First-principles data

1. tetragonal GaO (space group #92): r²SCAN (remark: without LO-TO splitting) ω_max(Γ) 815 1/cm
2. SmBi2O4Cl (space group P4/mmm), holes: r2SCAN + spin-orbit coupling Seebeck coefficient S at T = 900 K and doping concentration 1e+18 cm⁻³ 771 μV/K, Seebeck coefficient S at T = 900 K and doping concentration 1e+19 cm⁻³ 573 μV/K, Seebeck coefficient S at T = 900 K and doping concentration 1e+20 cm⁻³ 377 μV/K, Seebeck coefficient S at T = 900 K and doping concentration 1e+21 cm⁻³ 194 μV/K
3. stannite Cu₂CdGeSe₄ (space group #121): r²SCAN directionally averaged linear thermal expansion coefficient α_L at 1000 K 10.3 ppm/K, directionally averaged linear thermal expansion coefficient α_L at 1300 K 10.3 ppm/K
4. monoclinic Y₄Te₂SeS₄ (space group #12), for T = 600 K: r2SCAN+rVV10 median MFP of heat-carrying phonons 11 nm, median speed of heat-carrying phonons 2.3 km s⁻¹, median τ of heat-carrying phonons 4.7 ps